First-principles data

Task: estimate the r2SCAN+rVV10 result for AlCu2BSe4 in I-4 (remark: doubtful: it includes the strain energy of another functional's geometry).
Answer: ΔEf -0.45 eV atom⁻¹

Task: estimate the PBEsol result for ScSeH in P-6m2 (remark: doubtful).
Answer: average high-frequency dielectric constant 14.28 and mean long-wavelength refractive index 3.780

Q: What does r2SCAN give for CdCu2SiS4 in I-42m?
A: The harmonic average of the effective mass of holes over crystal directions is 0.620 m_e.

Q: What does PBEsol give for AlAg2La2 in Immm (on the lattice of Ca2Ag2Al)?
A: The lowest optical phonon frequency at Γ (imaginary shown as negative) is 54.16 cm⁻¹.

Task: estimate the PBEsol result for Ir2NbTi3 in Cmmm.
Answer: V/N 15.0 Å³/atom

Task: estimate the rVV10 result for NiIn2S4 in C2/m.
Answer: V/N 23.0 Å³/atom

Task: estimate the r2SCAN result for AlZr2Sc in P4/mmm.
Answer: electronic density of states near the Fermi level (within about 0.2 eV) 1.152 states/eV per atom, average electron speed at the Fermi level 2.316 10⁵ m/s, G_VRH 35.76 GPa, modulus of elasticity (Hill average) 94.30 GPa, elastic stiffness coefficient c11 114.1 GPa and elastic stiffness coefficient c12 74.76 GPa

Q: What does r2SCAN+SOC give for IrLiRb2Br6 in P-3m1 (+2.4% biaxial strain in the (11-20) plane)?
A: The V/N is 31.8 Å³/atom.

Task: estimate the PBEsol result for SrLiNaSiO4 in I-4 (-3% biaxial strain in the (001) plane, other dimensions held).
Answer: E_strain 16.47 meV/atom and half-trace of the in-plane stress tensor (compression negative) -8.066 GPa

Task: estimate the PBEsol result for La2SrF8 in C2/m.
Answer: average high-frequency dielectric constant 2.643 and mean long-wavelength refractive index 1.626

Q: What does HSE06 give for Pd3Ca2Si in R-3m (+1% biaxial strain in the (11-20) plane)?
A: The electronic density of states near the Fermi level (within about 0.2 eV) is 0.189 states/eV per atom, the E_strain is 2.113 meV/atom and the half-trace of the in-plane stress tensor (compression negative) is 1.857 GPa.

Q: What does r2SCAN give for YPt2Al3 in P6/mmm?
A: The electronic density of states near the Fermi level (within about 0.2 eV) is 0.383 states/eV per atom.